transition-state theory on optB88-vdW//r2SCAN+rVV10 predicts that Hf(NO3)4 adsorbed on a full inhibitor layer of acetic acid (bound by AcOH + NH2* → C2H3O2* + NH3; 4.3 per nm²) on NH2/NH-terminated amorphous Si3N4 (4.3 NH2/nm², 4.3 NH/nm²) (lateral cell area 1.16 nm², under 10 Pa of gas) (remark: not checked against measurements; one patch of a glass that a learned potential made; the slab has a lower form; with estimated vibrations) has a log10 of the equilibrium fractional coverage by the intact molecule, ignoring reactions (250 °C) of -3.7. transition-state theory on r2SCAN+rVV10 gives MoCl5 adsorbed on a full inhibitor layer of benzotriazole (bound by benzotriazole → C6H5N3*; 2.0 per nm²) on clean (110) surface of molybdenum (lateral cell area 1.54 nm², under 10 Pa of gas) (remark: not checked against measurements; the inhibitors move aside, over an unknown barrier; with estimated vibrations) a log10 of the equilibrium fractional coverage by the intact molecule, ignoring reactions (400 °C) of 0.0.